Computed values

ordered In₀.₄Al₀.₂Ga₀.₄P₀.₈As₀.₂ (Cm) / PET-OMat-S+D3(BJ) (machine-learned potential) / energy of formation -0.3 eV per atom
NH₄At (Imm2), biaxial ε_∥ = -1%, (001) plane / N12 / lowest optical phonon at the zone centre (negative if imaginary) 34.94 cm⁻¹ / mean electronic relative permittivity 3.013 / long-wavelength refractive index (mean over directions) 1.736
Ti₂VMoN₂ (Imm2), [001] axis strained uniaxially by -3% / HSE06 / computed band gap 0.0 eV
Mg2Ge (P4/nmm) / LDA (remark: doubtful: it includes the strain energy of another functional's geometry) / energy relative to the Fm-3m structure 84.88 meV/atom
Hf3ZrV2N6 (P-6m2) / MACE-MPA-0 (machine-learned potential) / energy of formation -1.5 eV per atom
BaMg₂N₂ (P3̄m1), pressure: 6 GPa / HSE06 / computed smallest direct gap 2.224 eV
ordered YIn₀.₅Al₀.₅S₃ (R3) / LDA / energy of formation -1.5 eV per atom
W₃IrPt₂ (P4/mmm), using the Nb₃IrPt₂ cell parameters / WC / density of states within about 0.2 eV of the Fermi level 0.761 states/eV per atom
TaCu2 (P63/mmc) / PBEsol / volume 14 Å³ per atom
TiNbCN (I4̄m2) / PBEsol / volume 10 Å³ per atom
AgMn2GaTe4 (I-42m) / PBEsol / hole mass (harmonic mean over directions) 1.192 m_e / shear modulus (Hill average) 13.26 GPa / Young's modulus (Hill average) 36.23 GPa / largest spin moment on one atom 4.071 μB / Poisson's ratio (Hill average) 0.367
SrCdZnSi₂ (I4̄m2) / PBEsol / bulk modulus 67 GPa